First-principles data

Q: What does DFT-PBE give for monoclinic Na4SiGeSO5 (Cm)?
A: The average nearest-neighbor distance for oxygen atoms is 1.682 angstrom and the average nearest-neighbor distance for sulfur atoms is 2.212 angstrom.